bare Mo(110), O atom (bonded to C and Si, and to Mo of the surface; one of 2 alike) of intact adsorbed (3-aminopropyl)triethoxysilane, coverage 0.65 per nm² by r2SCAN ΔSCF on r2SCAN+rVV10 geometries (remark: its lab check passed, but had no case like this) => binding energy of the O 1s photoemission line (zero at the Fermi level, calibrated using one measured line) 533.07 eV
clean amorphous Al2O3 surface, one impact of a neutral 25 eV H atom, incident along the normal, aimed at a point 0.1 Å from the highest Al atom, on a line that passes 0.10 Å from Al 0.5 Å below the top and 1.69 Å from O at the top, slab at 0 K, at the moment of the greatest force on the projectile by PBEsol on r2SCAN geometries (remark: not checked against measurements; one trajectory, not a mean; a learned potential made the glass) => potential energy referenced to the undisturbed surface and a distant projectile 23.62 eV
distorted form of the adsorbate-free c-TaN(100) surface, C atom (bonded to 3 H and C; one of 4 alike) of intact adsorbed Si(OEt)4, at a coverage of 0.65/nm² by r2SCAN+rVV10 (remark: the thin slab distorts; the surface is metastable, as it has a lower form) => C-H bond distance 1.09 Å, bonded C–C distance 1.51 Å, height relative to the topmost heavy atom of the surface before adsorption 2.8 Å
Si3Ge (P-4m2) with Tl on 12.5% of the Ge sites (1.5×10²¹ cm⁻³), ordered alloy, periodic array of neutral dopants, at the undoped r2SCAN lattice, no spin-orbit coupling by TASK on r2SCAN geometries (remark: the same calculation in HSE06 missed its lab check) => computed Δ(E_C − E_V) of the pristine host with the same density p of jellium-compensated holes 0.034 eV, optical effective mass for the same hole doping modelled by a uniform neutralising background instead of dopants 0.345 m_0, unscreened plasma frequency ħω_p (undoped host, same hole density, compensating jellium) 2.45 eV
aluminum antimonide (AlSb) [F-43m, #216], Ga_Al at the Sb core of the 30° Shockley partial dislocation, Burgers vector 1/6⟨112⟩, line along ⟨110⟩, glide plane (111), core structure: glide set, with its core atoms paired along the line, one defect per 17.5 Å of line by HSE06 on r2SCAN geometries (remark: not checked against measurements) => ground-state charge of the core-segregated defect with E_F at the middle of the band gap 0.00 e, thermodynamically stable defect charge state in bulk, midgap Fermi level 0.00 e
low-density a-InGaZnO4 (ρ = 5.53 g/cm³), O atom (neighbours Ga at 1.83 Å (which has 4 O), Ga at 1.86 Å (4 O), In at 2.25 Å (6 O)), quenched, defect-free, sample ID 5, 1 eV broadening applied, energy calibrant: measured ZnO peak by r2SCAN with a full core hole (remark: not checked against measurements; a learned potential made the glass) => oxygen K-edge photoabsorption cross section at peak 1 of 4 1.12 Mb, cross section at the 2nd of 4 maxima in the O K-edge NEXAFS 0.85 Mb, O K-edge XANES peak cross-section (peak 3 of 4) 0.48 Mb, cross section at the 4th of 4 maxima in the O K-edge XANES 0.41 Mb
Si-C bond rupture in the SiF3-CH2NH2 model cluster by HF(aq), representing a pristine or plasma-processed low-k film, 1 M etchant, 3 more waters treated explicitly, associative channel by r2SCAN-D4/SMD//B3LYP-D4 (remark: this method missed its lab check) => ΔG‡(25 °C, largest rise from reactants or any earlier minimum, incl. off-path) 106.6 kJ mol⁻¹, log10 of the Eyring rate constant per bond (s⁻¹) at 25 °C and 1 M etchant -5.9
Mo3Si [Pm-3n], Cr on Si's site by PBEsol on r2SCAN geometries (remark: not checked against measurements) => heat of solution of chromium (references: bulk Cr and bulk Si) 2.22 eV